First-principles data

Q: What does B2GP-PLYP-D3(BJ)//ωB97X-D3(BJ) give for the gas-phase dissociative electron attachment e⁻ + Rh(NMe2) → Rh + NMe2⁻ (remark: not checked against measurements; a ground state's spin is unsure; an atom's spin-orbit lowering may be too small)?
A: The thermochemical threshold energy at 0 K is 1.74 eV.